| crystal | functional | remark | log10 of the forward rate coefficient in s⁻¹ per surface site at 200 °C, for unit coverages of the reactants | log10 of the forward rate coefficient in s⁻¹ per surface site at 300 °C, for unit coverages of the reactants | log10 of the forward rate coefficient in s⁻¹ per surface site at 400 °C, for unit coverages of the reactants |
|---|---|---|---|---|---|
| surface reaction Mo(CO)6(ads) + O(ads) → Mo(CO)5(ads) + CO2(ads) on Mo(111) | harmonic transition-state theory on r²SCAN+rVV10//rev-vdW-DF2 | the same calculation in rev-vdW-DF2 missed its lab check on barriers; a lower minimum lies just before the saddle | -0.4 | 2.1 | 3.9 |